{"compound": "SSr", "space_group": "Fm-3m", "system": "at the lattice parameters of CaS", "method": "GW (G₀W₀@PBE)", "calculated bandgap energy [eV]": 3.33, "lab value": "unstrained SSr (rock salt, Fm-3m): band gap = 4.3 eV (indirect)"}
{"compound": "C5Si3Ti2", "space_group": "R3m", "system": "+1.6% [1-100] uniaxial strain, lateral dimensions fixed", "method": "TPSS", "calculated bandgap energy [eV]": 0.96}
{"compound": "Se4SnZr", "space_group": "I-4", "system": "+1.5% (110) biaxial strain", "method": "RPBE", "calculated bandgap energy [eV]": 0.83}
{"compound": "Hf3O8Zr", "space_group": "I-42m", "method": "HSE03", "calculated bandgap energy [eV]": 5.78}